DFT results

Task: estimate the GGA-PBEsol result for HfSe4 (space group #124).
Answer: elastic Debye temperature 251.5 K

Q: What does GGA-PBEsol give for WAl2O6 (space group #162)?
A: The elastic Debye temperature is 800.6 K.

Q: What does r²SCAN give for K2MgZrSe4 (space group P2/m)?
A: The elastic Debye temperature is 280.4 K.

Q: What does GGA-PBEsol give for Ag2ZnSnS4 (space group Pmc21)?
A: The elastic Debye temperature is 221.8 K.

Q: What does GGA-PBEsol give for Sc5GeS5 (space group #12)?
A: The elastic Debye temperature is 490.8 K.

Task: estimate the GGA-PBEsol result for Ag2Ba4O (space group #11).
Answer: elastic Debye temperature 121.7 K

Q: What does PET-OMat-S (machine-learned potential) give for Ni2PdCd4 (space group I4/mmm)?
A: The elastic Debye temperature is 228.1 K.

Task: estimate the GGA-PBEsol result for Pd3NiCo2Ti6 (space group #65).
Answer: elastic Debye temperature 349.7 K

Q: What does PET-OMAD-S (machine-learned potential) give for Al8PNAs2Bi2Sb2 (space group #6)?
A: The elastic Debye temperature is 252.9 K.

Q: What does GGA-PBEsol give for MgAs2O6 (space group #162)?
A: The elastic Debye temperature is 625.2 K.

Task: estimate the GGA-PBEsol result for ordered Ga0.8Al0.2As0.2Sb0.8 (space group #8).
Answer: elastic Debye temperature 272.4 K

Q: What does GGA-PBEsol give for InAuMgCa (space group #12)?
A: The elastic Debye temperature is 219.8 K.

Task: estimate the PET-OMat-S (machine-learned potential) result for SnGaCo (space group #46).
Answer: elastic Debye temperature 304.7 K

Task: estimate the GGA-PBEsol result for Ta4Mg5 (space group #139).
Answer: elastic Debye temperature 309.2 K

Task: estimate the GGA-PBEsol result for ordered Sc0.2In0.4Al0.4N (space group #8).
Answer: elastic Debye temperature 508.0 K

Task: estimate the GGA-PBEsol result for HfCu2S3 (space group #12).
Answer: elastic Debye temperature 261.4 K